Relaxed structures from a DFT study of Ca on Ga's site next to interstitial Li in Ga2O3 (C2/m)

They can include metastable forms and reference structures, such as a clean host or a free molecule. Learned potentials proposed many of the starting structures, and made any amorphous part.

A periodic cell (CaGa67LiO102, charge +1, net moment 1 μB), relaxed in HSEsol:
171
Lattice="-3.3306 -4.5281 -11.1936 -1.3762 -12.0749 5.5968 -10.7897 6.0374 -5.5968" pbc="T T T"
Ga -13.4 1.496 -15.154
O -12.963 -4.535 -13.399
O -12.967 -1.529 -13.389
O -12.929 1.488 -13.394
Ga -10.118 -3.019 -12.842
Ga -10.133 -0.007 -12.845
O -9.114 -4.514 -12.555
O -9.137 -1.51 -12.557
Ga -13.283 -6.045 -12.247
Ga -13.33 -3.036 -12.245
Ga -13.303 -0.015 -12.248
O -11.411 -6.058 -11.568
O -11.453 -3.033 -11.566
O -5.335 -4.522 -11.542
O -11.444 -0.003 -11.545
O -13.433 -4.559 -10.878
O -13.469 -1.487 -10.864
O -13.437 -7.572 -10.849
O -7.382 -6.026 -10.838
O -7.373 -3.012 -10.814
Ga -11.575 -7.551 -10.16
Ga -11.587 -4.538 -10.188
Ga -11.652 -1.536 -10.174
Ga -11.599 -10.568 -10.126
Ga -5.51 -6.048 -10.15
Ga -5.482 -3.045 -10.148
Ga -11.68 1.514 -10.144
O -9.78 -1.578 -9.869
O -9.807 1.542 -9.851
O -9.694 -7.567 -9.839
O -3.606 -6.039 -9.847
O -9.71 -4.543 -9.845
Ga -8.945 -0.007 -9.662
Ga -8.72 -6.051 -9.562
Ga -8.731 -3.039 -9.561
Ga -8.706 -9.073 -9.535
O -11.982 -12.083 -9.001
O -11.947 -9.06 -9.006
O -5.851 -7.544 -8.99
O -11.962 -6.04 -9.025
O -5.845 -4.538 -9.007
O -12.007 -3.045 -9.021
O -5.742 -1.549 -8.956
O -11.96 -0.016 -9.006
O -11.981 3.033 -8.995
Li -6.887 -0.249 -8.538
O -8.45 -0.017 -7.85
O -8.224 -9.06 -7.779
O -8.282 -6.021 -7.804
O -8.278 -2.993 -7.802
O -8.293 -12.093 -7.743
Ga -11.496 -6.029 -7.264
Ga -5.385 -4.554 -7.254
Ga -11.531 -3.023 -7.264
Ga -5.399 -10.597 -7.245
Ga -11.474 -9.059 -7.235
Ga -5.422 -7.545 -7.216
Ga -5.256 -1.563 -7.17
Ga -11.508 0.003 -7.244
Ga -11.501 3.028 -7.243
O -4.391 -12.099 -6.956
O -10.51 -10.586 -6.973
O -10.511 -7.532 -6.986
O -10.522 -4.513 -6.971
O -10.548 -1.52 -6.961
O -10.524 1.517 -6.962
O -10.476 4.527 -6.987
O -4.449 -9.068 -6.937
O -4.405 -6.05 -6.946
O -4.35 -3.086 -6.938
Ga -8.626 -4.512 -6.674
Ga -8.62 -13.584 -6.588
Ga -8.617 -10.561 -6.612
Ga -8.613 -7.541 -6.646
Ga -2.47 -3.042 -6.639
Ga -8.67 -1.523 -6.62
Ga -8.637 1.507 -6.641
O -6.744 -10.709 -5.989
O -6.763 -7.382 -5.959
O -6.729 -4.462 -5.984
O -6.718 -1.467 -6.014
O -6.737 1.492 -5.959
O -6.686 -13.613 -5.934
O -12.81 -9.056 -5.946
O -12.791 -6.03 -5.93
O -8.938 -9.057 -5.323
O -8.788 -5.981 -5.271
O -8.772 -2.991 -5.259
O -8.775 -0.003 -5.273
O -8.775 3 -5.256
O -2.707 -4.539 -5.236
O -2.671 -1.511 -5.231
O -8.802 -12.139 -5.143
Ga -6.708 -12.107 -4.66
Ga -6.901 -5.91 -4.632
Ga -6.888 -2.958 -4.588
Ga -6.886 0.019 -4.574
Ga -12.998 -7.538 -4.543
Ga -6.906 3.01 -4.531
Ca -6.919 -9.05 -4.387
O -4.993 -2.987 -4.254
O -4.954 -15.099 -4.244
O -4.88 -12.068 -4.213
O -4.792 -9.053 -4.158
O -11.118 -7.522 -4.216
O -5.027 -6.049 -4.178
O -11.085 -4.519 -4.211
O -11.077 -1.514 -4.229
O -4.994 0.013 -4.21
O -11.08 1.503 -4.235
Ga -10.171 -9.051 -3.971
Ga -10.11 -6.031 -4.005
Ga -10.095 -0.004 -3.961
Ga -10.102 3.01 -3.95
Ga -3.945 -13.605 -3.934
Ga -3.871 -10.561 -3.906
Ga -3.931 -7.513 -3.908
Ga -4.041 -4.514 -3.941
Ga -10.086 -3.016 -3.95
Ga -3.992 -1.491 -3.935
O -7.221 -4.443 -3.436
O -7.242 -1.475 -3.431
O -7.254 1.508 -3.411
O -7.27 -10.894 -3.249
O -7.511 -7.172 -3.162
O -9.507 -6.118 -2.254
O -3.519 -13.597 -2.17
O -9.627 -9.084 -2.22
O -3.536 -4.506 -2.189
O -9.604 -3.04 -2.194
O -3.53 -1.493 -2.178
O -3.546 1.527 -2.158
O -3.497 -10.569 -2.128
O -3.499 -7.506 -2.139
Ga -6.759 -4.494 -1.677
Ga -6.76 -1.492 -1.671
Ga -6.7 -10.598 -1.554
O -5.802 -9.012 -1.473
Ga -6.753 -7.463 -1.478
O -11.815 -4.564 -1.394
O -5.772 -2.994 -1.377
O -5.717 -12.101 -1.263
O -5.751 -5.978 -1.318
Ga -3.84 -12.081 -1.007
Ga -3.879 -9.035 -1.024
Ga -9.975 -7.595 -1.031
Ga -3.864 -6.003 -1.01
Ga -9.934 -4.52 -1.014
Ga -3.884 -3.003 -1.032
Ga -3.887 0.008 -1.03
O -8.08 -4.556 -0.373
O -2.022 -9.048 -0.33
O -8.123 -7.566 -0.296
O -2.016 -6.022 -0.329
O -2.018 -3.004 -0.342
O -10.131 -6.047 0.311
O -4.066 -10.537 0.372
O -4.073 -7.551 0.374
O -4.046 -4.512 0.369
Ga -2.194 -10.553 1.05
Ga -2.185 -7.548 1.048
Ga -2.185 -4.526 1.064
O -6.374 -9.061 1.329
O -6.371 -6.054 1.377
Ga -5.377 -10.558 1.68
Ga -5.383 -7.561 1.687
O -2.558 -12.059 2.197
O -2.534 -9.055 2.206
O -2.536 -6.047 2.193
Ga -2.069 -12.082 3.948
Ga -2.027 -9.085 3.947

A periodic cell (CaGa67LiO102), relaxed in HSEsol:
171
Lattice="-3.3306 -4.5281 -11.1936 -1.3762 -12.0749 5.5968 -10.7897 6.0374 -5.5968" pbc="T T T"
Ga -13.406 1.494 -15.135
O -12.966 -4.533 -13.401
O -12.96 -1.529 -13.393
O -12.919 1.487 -13.381
Ga -10.124 -3.025 -12.857
Ga -10.135 -0.014 -12.861
O -9.119 -4.52 -12.562
O -9.145 -1.519 -12.555
Ga -13.292 -6.047 -12.246
Ga -13.329 -3.034 -12.245
Ga -13.3 -0.016 -12.244
O -11.414 -6.059 -11.571
O -11.451 -3.037 -11.571
O -5.346 -4.526 -11.533
O -11.436 -0.006 -11.549
O -13.43 -4.566 -10.879
O -13.463 -1.489 -10.867
O -13.45 -7.568 -10.846
O -7.391 -6.027 -10.837
O -7.383 -3.017 -10.807
Ga -11.605 -10.57 -10.151
Ga -11.586 -7.562 -10.165
Ga -11.587 -4.545 -10.191
Ga -11.647 -1.537 -10.179
Ga -5.513 -6.045 -10.15
Ga -5.494 -3.049 -10.138
Ga -11.664 1.519 -10.148
O -9.712 -4.541 -9.851
O -9.777 -1.576 -9.863
O -9.7 -7.564 -9.844
O -3.615 -6.04 -9.829
O -9.795 1.55 -9.849
Ga -8.938 -0.003 -9.66
Ga -8.727 -6.05 -9.558
Ga -8.715 -9.072 -9.542
Ga -8.734 -3.04 -9.546
O -11.971 -12.091 -9.018
O -11.946 -9.062 -9.004
O -5.857 -7.545 -9.005
O -11.96 -6.043 -9.024
O -5.858 -4.542 -8.993
O -12.003 -3.046 -9.026
O -11.953 -0.014 -9.013
O -11.977 3.035 -8.997
O -5.758 -1.551 -8.946
Li -6.879 -0.242 -8.483
O -8.309 -12.102 -7.758
O -8.229 -9.064 -7.791
O -8.293 -6.017 -7.803
O -8.284 -3 -7.789
O -8.461 -0.015 -7.846
Ga -5.398 -10.59 -7.256
Ga -11.487 -6.033 -7.26
Ga -11.535 -3.027 -7.265
Ga -5.393 -13.591 -7.242
Ga -11.469 -9.063 -7.239
Ga -5.418 -7.54 -7.236
Ga -5.401 -4.561 -7.233
Ga -5.252 -1.571 -7.163
Ga -11.514 0 -7.247
Ga -11.506 3.028 -7.242
O -4.399 -12.09 -6.959
O -10.515 -10.595 -6.977
O -10.505 -7.537 -6.992
O -4.395 -6.049 -6.966
O -10.521 -4.513 -6.978
O -10.554 -1.523 -6.962
O -10.533 1.514 -6.959
O -10.502 4.522 -6.954
O -4.446 -9.064 -6.943
O -4.351 -3.096 -6.929
Ga -8.631 -13.584 -6.588
Ga -8.62 -10.565 -6.63
Ga -8.606 -7.542 -6.641
Ga -8.621 -4.527 -6.643
Ga -2.466 -3.044 -6.631
Ga -8.675 -1.527 -6.613
Ga -8.644 1.522 -6.645
O -6.749 -10.739 -6.018
O -6.762 -7.384 -6.008
O -6.734 -4.476 -5.959
O -6.719 -1.467 -6.017
O -6.738 1.486 -5.972
O -6.711 -13.61 -5.923
O -12.8 -9.051 -5.945
O -12.788 -6.036 -5.929
O -8.935 -9.073 -5.345
O -8.797 -5.984 -5.259
O -8.779 -0.003 -5.274
O -8.775 3.004 -5.264
O -8.808 -12.141 -5.15
O -2.69 -4.531 -5.236
O -8.776 -2.988 -5.25
O -2.664 -1.512 -5.224
Ga -6.728 -12.107 -4.656
Ga -6.904 -5.994 -4.555
Ga -6.89 -2.989 -4.579
Ga -6.886 0.012 -4.582
Ga -6.903 3.016 -4.568
Ga -12.977 -7.534 -4.538
Ca -6.887 -9.061 -4.437
O -4.99 -2.985 -4.251
O -4.972 -15.104 -4.212
O -4.891 -12.072 -4.211
O -4.763 -9.065 -4.159
O -11.1 -7.514 -4.215
O -4.984 -6.032 -4.215
O -11.087 -4.515 -4.225
O -11.085 -1.506 -4.236
O -4.993 0.011 -4.213
O -11.081 1.509 -4.237
Ga -10.145 -9.039 -3.979
Ga -10.098 0 -3.963
Ga -10.094 3.015 -3.957
Ga -3.956 -13.611 -3.934
Ga -3.861 -10.576 -3.901
Ga -3.936 -7.51 -3.91
Ga -10.085 -6.02 -3.944
Ga -4.027 -4.507 -3.944
Ga -10.099 -3.012 -3.948
Ga -3.99 -1.49 -3.933
O -7.226 -4.459 -3.419
O -7.238 -1.484 -3.437
O -7.253 1.508 -3.427
O -7.274 -10.892 -3.25
O -7.38 -7.285 -3.281
O -3.525 -13.601 -2.168
O -9.646 -9.071 -2.218
O -9.68 -6.025 -2.174
O -3.533 -4.505 -2.188
O -9.623 -3.025 -2.193
O -3.536 -1.494 -2.175
O -3.55 1.523 -2.154
O -3.487 -10.579 -2.123
O -3.496 -7.507 -2.141
Ga -6.771 -4.511 -1.661
Ga -6.765 -1.503 -1.674
Ga -6.687 -10.59 -1.56
Ga -6.778 -7.476 -1.611
O -5.787 -9.023 -1.424
O -5.778 -3.003 -1.376
O -5.715 -12.105 -1.265
O -5.764 -5.993 -1.31
O -11.877 -4.528 -1.343
Ga -9.976 -7.548 -1.057
Ga -3.837 -12.086 -1
Ga -3.888 -9.036 -1.024
Ga -3.885 -6.008 -1.016
Ga -9.976 -4.528 -1.031
Ga -3.892 -3.007 -1.032
Ga -3.894 0.004 -1.023
O -8.095 -4.542 -0.362
O -2.027 -9.047 -0.333
O -8.114 -7.559 -0.337
O -2.024 -6.02 -0.336
O -2.027 -3.007 -0.344
O -4.058 -10.548 0.382
O -4.071 -7.548 0.376
O -10.138 -6.045 0.357
O -4.055 -4.513 0.363
Ga -2.193 -7.544 1.042
Ga -2.187 -4.524 1.049
Ga -2.187 -10.553 1.055
O -6.379 -9.071 1.338
O -6.381 -6.05 1.379
Ga -5.375 -10.56 1.681
Ga -5.4 -7.561 1.667
O -2.549 -12.059 2.205
O -2.543 -9.046 2.203
O -2.535 -6.039 2.184
Ga -2.063 -12.075 3.959
